First-principles data

Formula & System & Method & Remark & Result \\
\hline
Cl-covered Si(001)-2×1, strained by −3.0% in its plane & reaction SiCl2(g) + Cl* → SiCl3* (insertion in a surface bond) at a surface Si atom, 2.22 nm² cell & transition-state theory on RPBE//r²SCAN+rVV10 & not checked against measurements & log10 of the rate of crossing the barrier in s⁻¹ (from the gas at 1 Torr, per free site, 400 °C) -8.0; log10 of the rate of crossing the barrier in s⁻¹ (from the gas at 1 Torr, per free site, 600 °C) -5.9; log10 of the rate of crossing the barrier in s⁻¹ (from the gas at 1 Torr, per free site, 800 °C) -4.5; log10 of the rate of crossing the barrier in s⁻¹ (from the gas at 1 Torr, per free site, 1000 °C) -3.5 \\
hydroxylated α-quartz SiO2(0001) (9.7 geminal silanols/nm²) & etch step (*O)2SiF2 + SF4(g) → (*O)SiF3 + *OSF3 (SF4 breaking the Si-O back bond), 1.44 nm² cell & transition-state theory on rev-vdW-DF2//r²SCAN+rVV10 & r2SCAN+rVV10 missed its lab check on barriers & log10 of the rate of crossing the barrier in s⁻¹ (from the gas at 1 Torr, per free site, 25 °C) -32.1; log10 of the rate of crossing the barrier in s⁻¹ (from the gas at 1 Torr, per free site, 250 °C) -18.5; log10 of the rate of crossing the barrier in s⁻¹ (from the gas at 1 Torr, per free site, 600 °C) -11.0; log10 of the rate constant of crossing the barrier in s⁻¹ (from the adsorbed state, 25 °C) -28.9; log10 of the rate constant of crossing the barrier in s⁻¹ (from the adsorbed state, 250 °C) -11.8; log10 of the rate constant of crossing the barrier in s⁻¹ (from the adsorbed state, 600 °C) -2.8 \\